Calculated properties

ScRh3 on InGaAs2(001) by r²SCAN -> interface energy -0.28 J/m²
I-42d CdSnP2(110) on P-4m2 AlGaAs2(112) [zincblende (110)], fit 3 by r²SCAN+rVV10 (remark: not checked against measurements) -> valence offset (film less substrate) -0.03 eV, conduction offset (film less substrate) -0.57 eV
B13C2 (0001) (R-3m) deposited on AlF3 (0001) (R-3c) by r²SCAN+rVV10 with HSE06 band edges (remark: this method failed a lab check: a barrier's change between two metals on one substrate) -> electron barrier 3.22 eV, hole barrier 7.52 eV
NbS/AlN (0001) metal-semiconductor junction by r²SCAN with HSE06 band edges (remark: this method failed its lab check) -> electron barrier 0.68 eV, hole barrier 4.93 eV